Calculated properties

At the vdW-DF2 level, a (0001) surface slab of SnGa2Mn2 (≈15-Å-thick layer, indices in the ordered crystal's lattice basis) shows a work function of 4.85 eV.
According to r2SCAN+D3(BJ), neutral antisite Ti on the Sn sublattice in trigonal SnTiS4 (P-3m1, no. 164) (relative to the pure elements, supercell of 36 atoms) has a formation energy of -2.46 eV.